First-principles data

[DD-RSH-CAM] ordered PbZr0.5Ti0.5O3 [R3m], vanadium at the Zr position (remark: less sure for a partly filled d or f shell; a charge may not be stable; this method missed its lab check): (-/2-) charge transition level above the VBM = 3.04 eV, (-/2-) charge transition level below the CBM = 1.34 eV